* amorphous In-Ga-Zn oxide (In:Ga:Zn = 2:1:1), O atom (neighbours Ga at 1.92 Å (which has 4 O), In at 2.11 Å (5 O), In at 2.25 Å (6 O), In at 2.45 Å (5 O)), defect-free, quenched sample 3: LAK ΔSCF on r2SCAN geometries (remark: not checked against measurements; a learned potential made the glass) O 1s chemical shift in binding energy, referenced to the average of all O sites in the defect-free film 0.52 eV
* pristine Ru(0001), O atom (in ClMoO2; bonded to Mo, and to Ru of the surface; one of 2 alike) of the adsorbed product of the step MoO2Cl2 → MoO2Cl* + Cl*, coverage 0.99 per nm²: RPBE ΔSCF on r2SCAN+rVV10 geometries (remark: not checked against measurements; the product may have lower forms) O 1s XPS chemical shift referenced to O bonded to Mo in the free MoO2Cl2 molecule after addition of the adsorbate-free surface's work function -3.37 eV
* non-crystalline HfO2 layer over a non-crystalline In2O3 underlayer, O atom (bonded to 1 H at 0.98 Å and 2 In at 2.05 to 2.15 Å; bonded to the added H; 2.9 Å into the amorphous In2O3 from the interface) at an O vacancy with added 2 H (charge +4; 0.3 Å into the amorphous In2O3 from the interface) in a stack: HSE06 ΔSCF (remark: atoms' shifts narrowly missed their lab check; one small model of the interface; includes a wider rearrangement of the stack; atoms move off their sites; the passivant doesn't stay bonded at the defect) oxygen 1s binding energy minus its average over the interior of the amorphous In2O3 lacking the defect 2.01 eV
* In-Ga-O in the amorphous phase (In:Ga at. ratio 1:1), O atom (neighbours Ga at 1.95 Å (which has 3 O), In at 2.23 Å (6 O), In at 2.23 Å (6 O), In at 2.37 Å (6 O); 2.6 Å from the defect) at an O vacancy (charge 0; the missing O was bonded to 1 In and 2 Ga; nearest metals Ga at 1.7 Å, Ga at 1.7 Å, In at 2.5 Å, In at 2.9 Å and Ga at 3.2 Å): r2SCAN ΔSCF (remark: not checked against measurements; a learned potential made the glass) O 1s chemical shift in binding energy, referenced to the average of all O sites in the defect-free film -0.30 eV
* bare W(110), O atom (bonded to C, and to W of the surface) of intact adsorbed tricarbonyl(2,3-dimethylbutadiene)ruthenium, coverage 0.88 per nm²: r2SCAN ΔSCF on r2SCAN+rVV10 geometries (remark: not checked against measurements; at best metastable, as a reacted form is lower) O 1s CLS after adding the surface's pre-adsorption work function (ref. O bonded to C in Ru(dmbd)(CO)3 gas) -3.52 eV, initial-state part of the O 1s shift (relative to O bonded to C in gaseous Ru(dmbd)(CO)3, after adding the adsorbate-free surface's work function) -0.52 eV, final-state (screening) part of the O 1s shift (relative to O bonded to C in gaseous Ru(dmbd)(CO)3, after adding the adsorbate-free surface's work function) -3.00 eV
* a-In–Ga–Zn–O with cation ratio In:Ga:Zn = 3:1:2, O atom (neighbours Ga at 1.83 Å (which has 5 O), In at 2.09 Å (5 O), In at 2.10 Å (5 O); 3.17 Å from the defect) at an O vacancy holding one H (charge +1; as H on metal; the missing O was bonded to 4 In; nearest metals In at 2.0 Å, In at 2.3 Å, In at 2.4 Å, In at 2.4 Å and In at 3.4 Å): LAK ΔSCF on r2SCAN geometries (remark: not checked against measurements; a learned potential made the glass; the structure isn't a minimum in HSE06; includes a lasting rearrangement of the glass; without the cell's charged background, about 0.2 eV higher per unit of positive charge) O 1s chemical shift in binding energy, referenced to the average of all O sites in the defect-free film -0.16 eV
* amorphous Al2O3 film on a monolayer of WSe2, O atom (bonded to 4 Al at 1.83 to 2.06 Å; 3.1 Å into the amorphous Al2O3 from the interface) in a stack: PBEsol ΔSCF on HSE06+D3(BJ) geometries (remark: atoms' shifts narrowly missed their lab check; one small model of the interface) O 1s binding energy shift relative to the average inside the amorphous Al2O3 0.22 eV, O 1s XPS shift (initial-state part, referenced to the average peak position inside the amorphous Al2O3 film) 0.35 eV, ΔBE(O 1s) from final-state screening (vs. a-Al2O3 interior average) -0.13 eV
* hafnium zirconate (HfZrO4) (space group Pc), Al_Zr–H_i, polar orthorhombic phase, Hf and Zr in alternate (001) planes, charge 0, atom: O with 2 Hf at 2.04 to 2.15 Å and 1 Zr at 2.05 Å, 1.8 Å from the defect: PBEsol ΔSCF on r2SCAN geometries (remark: such values missed their lab check) O 1s binding energy shift with respect to the corresponding site in the pristine bulk -0.39 eV, O 1s core-level binding energy shift relative to the average over O sites in the perfect crystal -0.16 eV
* a-InGaZnO4, O atom (neighbours Ga at 1.89 Å (which has 4 O), In at 2.12 Å (6 O), Zn at 2.17 Å (4 O), In at 2.19 Å (5 O); 2.78 Å from the defect) at an O vacancy (charge 0; the missing O was bonded to 1 In, 1 Ga and 2 Zn; nearest metals In at 1.7 Å, Zn at 1.9 Å, Zn at 2.1 Å, Ga at 2.6 Å and In at 3.3 Å): HSE06 ΔSCF on r2SCAN geometries (remark: not checked against measurements; a learned potential made the glass) O 1s chemical shift in binding energy, referenced to the average of all O sites in the defect-free film 0.61 eV
* monoclinic ZrO2 (space group P21/c), Cl on O's site next to interstitial O, charge +1, on the O site with 3 Zr at 2.05 to 2.16 Å, atom: O with 1 O at 1.49 Å and 2 Zr at 2.14 to 2.26 Å, part of the defect: HSE06 ΔSCF on r2SCAN geometries (remark: such values missed their lab check) O 1s core-level binding energy shift relative to the average over O sites in the perfect crystal 2.27 eV
* Ga-Zn-O in the amorphous phase (Ga:Zn at. ratio 2:1), O atom (of those within 4 Å) whose 1s level changes most at interstitial H (charge -1): r2SCAN ΔSCF (remark: not checked against measurements; a learned potential made the glass; without the cell's charged background, about 0.2 eV higher per unit of positive charge; most sites include a lasting rearrangement of the glass; most sites probably have a lower form) average O 1s binding energy shift of 6 sites with respect to the O average in the defect-free film -0.28 eV, O 1s chemical shift with respect to the average O 1s binding energy in the defect-free film, lowest of 6 sites -1.07 eV, maximum ΔE_B(O 1s) over 6 sites, referenced to the mean for O in the defect-free film 0.34 eV
* amorphous HfO2 on amorphous InGaZnO4, O atom (bonded to 1 Zn at 1.93 Å, 1 In at 2.08 Å and 1 Hf at 2.13 Å; 1.5 Å into the amorphous InGaZnO4 from the interface) in a stack: HSE06 ΔSCF (remark: atoms' shifts narrowly missed their lab check; one small model of the interface) O 1s binding energy shift relative to the average inside the amorphous InGaZnO4 -0.97 eV
* zinc-blende boron nitride, O_N–H_i, charge 0, atom: O with 3 B at 1.55 Å, part of the defect: PBEsol ΔSCF on r2SCAN geometries (remark: such values missed their lab check) O 1s XPS chemical shift vs. O on the N site (q = +1) -1.58 eV
* a-In–Ga–Zn–O with cation ratio In:Ga:Zn = 4:1:1, O atom (neighbours Ga at 1.88 Å (which has 5 O), Ga at 1.94 Å (5 O), Zn at 2.13 Å (6 O), In at 2.49 Å (6 O)), defect-free, quenched sample 2: r2SCAN ΔSCF (remark: not checked against measurements; a learned potential made the glass) O 1s chemical shift in binding energy, referenced to the average of all O sites in the defect-free film -0.09 eV
* zinc monoxide (ZnO), Li_Zn–H_i, charge 0, atom: O with 1 H at 0.97 Å and 3 Zn at 2.04 Å, 1.0 Å from the defect: HSE06 ΔSCF on r2SCAN geometries (remark: such values missed their lab check) O 1s binding energy shift with respect to the pristine bulk 2.11 eV
* amorphous In-Ga-Zn oxide (In:Ga:Zn = 1:3:2), O atom (neighbours Ga at 1.82 Å (which has 4 O), Zn at 1.94 Å (4 O), Zn at 1.98 Å (4 O); 2.89 Å from the defect) at an O vacancy (charge +2; the missing O was bonded to 3 Ga; nearest metals Ga at 2.3 Å, Ga at 2.6 Å, Ga at 2.8 Å, Ga at 2.8 Å and Zn at 2.9 Å): r2SCAN ΔSCF (remark: not checked against measurements; a learned potential made the glass; without the cell's charged background, about 0.2 eV higher per unit of positive charge) O 1s chemical shift in binding energy, referenced to the average of all O sites in the defect-free film 0.14 eV